Simulation summary

Crystal & Symmetry & System & Theory & Remark & Surface energy per unit area [J/m^2] \\
\hline
V$_4$W$_3$ (001) surface & No. 139 & 10.6 Å thick & HSE06 & doubtful: it includes the strain energy of another functional's geometry & 3.99 \\
Ti$_4$TaAl$_5$ (110) surface & No. 123 & 7.9 Å thick & HSE06 & doubtful: it includes the strain energy of another functional's geometry & 1.93 \\
Mn$_4$Co$_3$Ni (110) surface & No. 123 & 8.0 Å thick & HSE06 & doubtful: it includes the strain energy of another functional's geometry & 1.32 \\
Cs2CuBrCl6 & I4/mmm & (100) surface, 11.2 Å film & PET-OMAD-S (machine-learned potential) & - & 0.09 \\
Hg$_2$Zn$_3$S$_4$Se (010) surface & No. 8 & 7.9 Å thick & Stillinger-Weber (force field) & - & 0.90 \\
NbW$_4$Mo (11-20) surface & No. 156 & 6.7 Å thick & HSE06 & doubtful: it includes the strain energy of another functional's geometry & 3.62 \\
Fe3Ge2 & R-3m & (10-11) surface, 4.2 Å film & r²SCAN & doubtful & 1.32 \\
Mo5Ir4Rh & P4/mmm & (110) surface, 5.8 Å film & PET-OMAD-S (machine-learned potential) & - & 3.33 \\
Ru$_4$Ni (001) surface & No. 71 & 6.5 Å thick & HISS & doubtful: it includes the strain energy of another functional's geometry & 2.80 \\
Ti$_3$Nb$_2$Ru$_5$ (110) surface & No. 123 & 8.7 Å thick & PBEsol & - & 2.57 \\
strontium carbonate (SrCO$_3$) & No. 11 & (010) surface plane, 7.6 Å thick & r²SCAN & - & 0.79 \\
calcium titanium oxide (CaTiO$_3$) & No. 148 & (10-11) surface plane, 13.1 Å thick & rigid-ion Morse (force field) & - & 1.41 \\
ordered CdS$_{0.75}$Se$_{0.25}$ (010) surface & No. 12 & 3.9 Å thick & SevenNet-0 (machine-learned potential) & - & 0.28 \\
LaRuSn$_3$ (100) surface & No. 107 & 7.1 Å thick & optPBE-vdW & doubtful: it includes the strain energy of another functional's geometry & 0.95 \\
Sc$_3$NO$_3$ (010) surface & No. 11 & 7.8 Å thick & HSE06 & - & 2.00 \\
Cs$_2$MoOF$_5$ (100) surface & No. 107 & 12.9 Å thick & LDA & doubtful: it includes the strain energy of another functional's geometry & 0.18 \\
BaFeSi$_3$ (100) surface & No. 107 & 10.6 Å thick & HISS & doubtful: it includes the strain energy of another functional's geometry & -0.80 \\
ScCo$_4$Sb$_2$ (100) surface & No. 136 & 10.9 Å thick & MACE-MPA-0 (machine-learned potential) & - & 1.19 \\
ZrTiO4 & P-421m & (100) surface, 9.4 Å film & HSE12 & doubtful: it includes the strain energy of another functional's geometry & 0.96 \\
CdS & P42/mnm & (101) surface, 10.7 Å film & LDA & doubtful: it includes the strain energy of another functional's geometry & 0.49 \\
BaPt$_2$Zn$_2$ (100) surface & No. 139 & 6.5 Å thick & HSE06 & doubtful: it includes the strain energy of another functional's geometry & 0.89 \\
ordered MoSi$_{0.5}$Ge$_{1.5}$ (010) surface & No. 8 & 8.2 Å thick & MACE-MPA-0 (machine-learned potential) & - & 1.96 \\
NbMo3 & R-3m & (0001) surface, 5.5 Å film & optB88-vdW & doubtful: it includes the strain energy of another functional's geometry & 3.14 \\
AuAg$_5$Zn$_6$ (100) surface & No. 12 & 20.3 Å thick & r²SCAN & - & 0.94 \\